Formula	Space group	Case	Theory	Remark	Result
hydroxylated α-cristobalite SiO2(101) surface with a single-silanol density of 4.9 OH/nm²	-	etch step (*NH)2(*O)SiF + HF(g) → (*NH)(*O)SiF2···*NH2 (HF adding across the Si-N back bond; NH in place of two of the site's O neighbours), surface unit cell of 1.63 nm²	HSE06-D3(BJ)//r2SCAN+rVV10	r2SCAN+rVV10 missed its lab check on barriers; a lower path may exist	intrinsic barrier from the adsorbed state 0.96 eV; transition state energy with respect to the separated reactants 0.43 eV; energy barrier for the back reaction 0.72 eV
the reaction Al(N(CH3)2)3* → Al(N(CH3)2)2* + N(CH3)2* on Al-terminated γ-TiAl(110)	-	-	optB88-vdW//rev-vdW-DF2	this method puts whole depositions too far uphill	ΔE of reaction with adsorbates at infinite separation -0.30 eV
Cu(dmap)2 adsorbed on Al-terminated θ-CuAl2(001) precovered with 1.6 dmap per nm²	-	1.83 nm² cell, dmap: 1-dimethylamino-2-propoxide	rev-vdW-DF2	the layer rearranges into a higher form than its reference, and a lower one may exist	d_min(Cu–Al), adsorbate Cu to surface Al 2.34 Å; d_min(O–Al), adsorbate O to surface Al 1.83 Å; d_min(N–Al), adsorbate N to surface Al 2.25 Å; longest C-C bond length in the adsorbate 1.54 Å; longest Cu-O bond length in the adsorbate 2.22 Å; longest C-O bond length in the adsorbate 1.42 Å
β-Si3N4	P63/m	Al on Si's site next to C on N's site, charge 0, on the N site with 3 Si at 1.73 Å, atom: N with 2 Si at 1.66 to 1.68 Å and 1 Al at 1.82 Å, 1.8 Å from the defect	PBEsol ΔSCF on r2SCAN geometries	such values missed their lab check	N 1s BE shift referenced to the same crystallographic site in the pristine host -0.94 eV; N 1s core-level binding energy shift relative to the average over N sites in the perfect crystal -0.84 eV
wurtzite AlN	P63mc, no. 186	oxygen-vacancy pair (O(N)–V(N)), charge -1, spin 1/2, about Cs symmetry, nucleus: Al with 3 N at 1.91 to 1.95 Å, 2.65 Å from the atom with the most spin, mean of 2 alike	r2SCAN on HSE06 geometries	the isotropic part lacks core polarization	isotropic hyperfine parameter a for ²⁷Al 328 MHz; ²⁷Al dipolar hyperfine coupling b (A_∥ = a_iso + 2b) 19.5 MHz
amorphous form of Ga2O3	-	O atom (bonded to 3 Ga; 2.33 Å from the defect) at an O vacancy (charge +2; the missing O was bonded to 3 Ga; nearest metals Ga at 2.4 Å, Ga at 2.5 Å, Ga at 2.6 Å, Ga at 3.5 Å and Ga at 3.5 Å)	LAK on r2SCAN geometries	such values missed their lab check; a learned potential made the glass; includes a lasting rearrangement of the glass	¹⁷O C_Q 3.47 MHz
hcp Ru(10-13) with a flat, clean surface	-	cut with its top layer 0.20 Å above the next, primitive surface cell	r2SCAN + Boltzmann transport	this method missed its lab check	complement of the specularity parameter, 1 - p (0 for specular scattering) 0.611; Δρ·d per surface, thick-film limit, averaged over current directions 5.86 μΩ cm nm; Δρ·d per surface, thick-film limit, I ∥ [1-210] 3.18 μΩ cm nm; Δρ·d per surface, thick-film limit, I ∥ [30-3-2] 8.52 μΩ cm nm; complement of the specularity parameter, 1 - p, before structural relaxation (0 for specular scattering) 0.636; (ρ_film − ρ_0)·t/2 for a thick film with two identical, totally diffuse surfaces 9.58 μΩ cm nm
the gas-phase abstraction Ru(PhEt)(chd) + H → Ru(cyclo[CH2CHCHCHCHCH])(PhEt) + H2	-	PhEt: ethylbenzene, chd: 1,3-cyclohexadiene	ωB97X-D3(BJ)	-	activation entropy ΔS‡ at 298 K and 1 bar for the doublet pathway from isolated reactants -102.7 J/(mol K); ZPE contribution to ΔH‡ relative to the separated reactants on the doublet surface -6.4 kJ/mol